First-principles data

We ran rev-vdW-DF2 on HfCl4 adsorbed on the clean Ir(111) surface (molecular adsorbate, areal density 0.98 nm⁻²) and found that its shortest bond from adsorbate Hf to surface Ir is 2.56 angstrom.